Simulation summary

1. amorphous WO3 with 4.1 OH per nm² (a model of tungsten's native oxide), carrying the product of Mo(C6H6)2 → Mo(C6H6)* + C6H6, H2 adsorbed, in-plane cell area 1.46 nm², pressure of the gas 10 Pa: transition-state theory on rev-vdW-DF2//r2SCAN+rVV10 (remark: not checked against measurements; one patch of a glass that a learned potential made; the precursor's own reaction is doubtful) log10 of the fractional coverage of physisorbed or chemisorbed intact molecules in equilibrium with the gas at 250 °C, not counting reactions -7.9
2. amorphous SiO2 with 4.1×10¹⁴ OH/cm², reaction O-H* + Cu(hfac)2 → O-Cu(hfac)* + Hhfac (Cu(hfac)2 = bis(hexafluoroacetylacetonato)copper), in-plane cell area 2.90 nm², pressure of the gas 10 Pa: transition-state theory on HSE06-D3(BJ)//r2SCAN+rVV10 (remark: r2SCAN+rVV10 missed its lab check on sticking probabilities; one patch of a glass that a learned potential made; the slab has a lower form) log10 of the net turnover frequency in s⁻¹ at 150 °C, neglecting competing reactions 1.3, log10 of the net turnover frequency in s⁻¹ at 250 °C, neglecting competing reactions 0.8, log10 of the net turnover frequency in s⁻¹ at 350 °C, neglecting competing reactions 0.3, log10 of the net turnover frequency in s⁻¹ at 450 °C, neglecting competing reactions -0.1
3. clean (001) surface of C54-TiSi2, reaction C5H7O2* + H2 → Hacac + H* at a full inhibitor layer of acetylacetone (enol) (bound by Hacac → C5H7O2* + H*; 2.6 per nm²), in-plane cell area 1.57 nm², pressure of the gas 10 Pa: transition-state theory on r2SCAN+rVV10 (remark: this method missed its lab check on layers' densities and losses; from a constrained structure, not a true saddle; the slab has a lower form; with estimated vibrations) log10 of the net turnover frequency in s⁻¹ at 150 °C, neglecting competing reactions -21.8, log10 of the net turnover frequency in s⁻¹ at 250 °C, neglecting competing reactions -16.2, log10 of the net turnover frequency in s⁻¹ at 350 °C, neglecting competing reactions -12.4, log10 of the net turnover frequency in s⁻¹ at 450 °C, neglecting competing reactions -9.7
4. AlN(0001), with NH2 on three in four of the top Al atoms and NH3 on the rest, carrying the product of N-H* + MoCp2H2 → N-MoH2(C5H5)* + CpH, H2 adsorbed, 1.00 nm² surface unit cell: transition-state theory on optB88-vdW//r2SCAN+rVV10 (remark: not checked against measurements; the polar slab has an unscreened field; the precursor's own reaction is doubtful) Arrhenius activation energy for molecular desorption (250 °C) 0.02 eV, log10 of the rate constant for non-dissociative desorption in s⁻¹ at 150 °C 12.8, log10 of the rate constant for non-dissociative desorption in s⁻¹ at 250 °C 12.8, log10 of the rate constant for non-dissociative desorption in s⁻¹ at 350 °C 12.8, log10 of the rate constant for non-dissociative desorption in s⁻¹ at 450 °C 12.8
5. bare TiN(100), (1,3-cyclohexadiene)(p-cymene)ruthenium adsorbed on a full inhibitor layer of acetic acid (bound by AcOH → C2H3O2* + ½ H2; 5.6 per nm²), 1.78 nm² cell: transition-state theory on optB88-vdW//r2SCAN+rVV10 (remark: not checked against measurements; with estimated vibrations) log10 of the rate constant for non-dissociative desorption in s⁻¹ at 150 °C 10.4, log10 of the rate constant for non-dissociative desorption in s⁻¹ at 250 °C 12.0
6. a-HfO2 surface covered with fluorine at 6.7 atoms/nm², reaction F* + Hf(NMe2)4 → NMe2* + HfF(NMe2)3 (Hf(NMe2)4 = tetrakis(dimethylamido)hafnium), in-plane cell area 1.19 nm², pressure of the gas 10 Pa: transition-state theory on rev-vdW-DF2//r2SCAN+rVV10 (remark: this method missed its lab check on sticking probabilities; crowded by its periodic images; one patch of a glass that a learned potential made; the slab has a lower form) Ea(from adsorbed state, 250 °C) in the Arrhenius rate law 0.55 eV, decadic logarithm of the rate coefficient in s⁻¹ for reaction out of the adsorbed state at 250 °C 7.2, log10 of the backward rate constant (s⁻¹) at 250 °C 9.6, log10 of the forward rate per site in s⁻¹ at 250 °C, ignoring the reverse reaction 4.1
7. bare Cu(111) slab, dimethylbis(methylcyclopentadienyl)hafnium adsorbed on a full inhibitor layer of butanethiol (bound by BuSH → C4H9S* + ½ H2; 6.1 per nm²), 1.48 nm² surface unit cell: r2SCAN+rVV10 (remark: not checked against measurements) ΔE_ads for the molecularly adsorbed state (negative = stable) -0.46 eV
8. bare W(110) slab, reaction MoCp2H2 → C10H11Mo* + H* (by C-H scission; MoCp2H2 = bis(cyclopentadienyl)dihydridomolybdenum) at a full inhibitor layer of aniline (bound by aniline → C6H6N* + ½ H2; 2.7 per nm²), 1.48 nm² surface unit cell: optB88-vdW//r2SCAN+rVV10 (remark: not checked against measurements; the inhibitors move aside, over an unknown barrier) ΔEr for forming the adsorbed products from the non-interacting reactants -0.17 eV
9. a-MoO3 with 4.1 OH/nm² (Mo native oxide model), reaction O-H* + Ru(EtCp)(dmpd) → O-Ru(dmpd)* + EtCpH (Ru(EtCp)(dmpd) = (2,4-dimethylpentadienyl)(ethylcyclopentadienyl)ruthenium), in-plane cell area 1.46 nm², pressure of the gas 10 Pa: transition-state theory on optB88-vdW//r2SCAN+rVV10 (remark: r2SCAN+rVV10 missed its lab check on sticking probabilities; a spin crossing wasn't calculated; an approximate top, which may be no true saddle; an electron probably moves on adsorption; its electronic state is in doubt; one patch of a glass that a learned potential made; the adsorbed molecule is an ion; the path was followed in a higher electronic state; with estimated vibrations) log10 of the net turnover frequency in s⁻¹ at 150 °C, neglecting competing reactions -5.2, log10 of the net turnover frequency in s⁻¹ at 250 °C, neglecting competing reactions -2.0, log10 of the net turnover frequency in s⁻¹ at 350 °C, neglecting competing reactions -0.1, log10 of the net turnover frequency in s⁻¹ at 450 °C, neglecting competing reactions -0.1
10. bare Mo(110), MoCl5 adsorbed on a full inhibitor layer of benzoic acid (bound by PhCOOH → C7H5O2* + ½ H2; 2.0 per nm²), 1.54 nm² cell, gas at 10 Pa: transition-state theory on optB88-vdW//r2SCAN+rVV10 (remark: not checked against measurements; with estimated vibrations) log10 of the fractional coverage of physisorbed or chemisorbed intact molecules in equilibrium with the gas at 400 °C, not counting reactions 0.0
11. bare Ru(0001), reaction [C6H5O]* + Ru(tmm)(CO)3 → [C6H5O]Ru(tmm)(CO)2* + CO (Ru(tmm)(CO)3 = tricarbonyl(trimethylenemethane)ruthenium) at a full inhibitor layer of phenol (bound by phenol → C6H5O* + ½ H2; 2.5 per nm²), 1.57 nm² cell, gas at 10 Pa: transition-state theory on r2SCAN+rVV10 (remark: not checked against measurements; with estimated vibrations) log10 of the forward prefactor in s⁻¹ at 250 °C, with the adsorbed state as the initial state 12.5, decadic logarithm of the rate coefficient in s⁻¹ for reaction out of the adsorbed state at 250 °C -4.3
12. a-Ta2O5 with 4.7 OH nm⁻², bearing O-Ru(C5H5)* from O-H* + RuCp2 → O-Ru(C5H5)* + CpH, H2 adsorbed, in-plane cell area 1.27 nm², pressure of the gas 10 Pa: transition-state theory on HSE06-D3(BJ)//r2SCAN+rVV10 (remark: not checked against measurements; a bond of the adsorbed molecule is much longer than in the gas; one patch of a glass that a learned potential made; the reference surface relaxed to a lower form; the slab has a lower form) log10 of the fractional coverage of physisorbed or chemisorbed intact molecules in equilibrium with the gas at 250 °C, not counting reactions -6.1
13. model Ru native oxide: disordered RuO2 overlayer on Ru(0001), 3.8 OH per nm², reaction O-H* + Hf(NMe2)4 → O-Hf(NMe2)3* + HNMe2 (Hf(NMe2)4 = tetrakis(dimethylamido)hafnium) at a full inhibitor layer of 3-hexyne (bound by hexyne → C6H10*; 0.6 per nm²), 1.57 nm² surface unit cell: rev-vdW-DF2//r2SCAN+rVV10 (remark: not checked against measurements; its electronic state is in doubt; one patch of a glass that a learned potential made) ΔEr for forming the adsorbed products from the non-interacting reactants -2.82 eV
14. β-Si3N4(0001) surface terminated with 6.0 Si-H and 6.0 NH groups per nm², reaction Si-H* + MoF6 → Si-F* + MoHF5, 1.50 nm² surface unit cell: HSE06-D3(BJ)//r2SCAN+rVV10 (remark: not checked against measurements) ΔEr for forming the adsorbed products from the non-interacting reactants -0.97 eV, ΔE, separated reactants → separated products -0.48 eV, byproduct desorption energy, E_des 0.49 eV
15. Si0.5Ge0.5(100) surface with each dimer's Si bearing OH and its Ge bearing H, on alternate sides of the dimer row, reaction O-H* + MoCl5 → O-MoCl4* + HCl, 1.22 nm² surface unit cell: r2SCAN+rVV10 (remark: one random arrangement of the alloy) dTS(H–Cl) of the bond formed in the reaction 1.43 Å, dTS(Mo–O) of the bond formed in the reaction 2.03 Å, O–H separation at the saddle point for the bond that breaks 1.41 Å, Mo–Cl separation at the saddle point for the bond that breaks 2.59 Å, lower bound for the imaginary normal-mode frequency of the first-order saddle point 435 cm^-1, zero-point energy correction to the transition-state energy relative to the separated reactants -0.11 eV
16. amorphous Al2O3 with 7.2 F per nm², bis(ethylcyclopentadienyl)ruthenium adsorbed, 1.11 nm² cell, gas at 10 Pa: transition-state theory on ωB97M-V//r2SCAN+rVV10 (remark: not checked against measurements; one patch of a glass that a learned potential made; the slab has a lower form) log10 of the fractional coverage of physisorbed or chemisorbed intact molecules in equilibrium with the gas at 250 °C, not counting reactions -2.0